First-principles data

NbFe3Al2 (C2/m) by r2SCAN => shear modulus 71 GPa, E 179 GPa
V3SiN (Cmcm) by r²SCAN+rVV10 => shear modulus 122 GPa, E 314 GPa
CaCdSe2 (P-4m2) by r²SCAN+rVV10 => shear modulus 6 GPa, E 18 GPa
GeSeS (I212121) by r²SCAN+rVV10 => shear modulus 16 GPa, E 39 GPa
Ca3Ni4V(SO4)8 (C2/m) by r²SCAN+U => shear modulus 44 GPa, E 110 GPa
LuMgGaS4 (Imma) by r2SCAN => shear modulus 27 GPa, E 72 GPa
K2AuAs (Cmcm) by r2SCAN => shear modulus 11 GPa, E 29 GPa
Rb2Sn2Te3 (C2/c) by r²SCAN+rVV10 => shear modulus 7 GPa, E 18 GPa
Nb6Cu7 (R-3m) by r2SCAN => shear modulus 78 GPa, E 205 GPa
fluorite-type RhH2 by r2SCAN => shear modulus 38 GPa, E 107 GPa
V2Cr2C3 (C2/m) by PBEsol => shear modulus 155 GPa, E 383 GPa
Gd3ScO6 (Cmc2_1) by r2SCAN => shear modulus 61 GPa, E 160 GPa